First-principles data

We ran GGA-PBEsol on ScCd3AlO6 (space group R3m) (remark: doubtful) and found that its ε(0) is 15.

We ran GGA-PBEsol on SrGa2S2Se2 (space group Cccm) and found that its conduction-band effective mass is 0.41 m₀.